1. Al4CuAg2 (space group R3m, no. 160), -1% (0001) biaxial strain: EAM (force field) (remark: doubtful: it relaxed to a cell whose proportions differ from the given one's by over 8%) strain energy Es 1.879 meV per atom, mean in-plane stress (negative in compression) -1.868 GPa
2. ScAg2O4 (space group I41/a), -1.5% uniaxial strain along [001]: DFT-r2SCAN strain energy Es 1.715 meV per atom, uniaxial stress σ (positive in tension) -3.145 GPa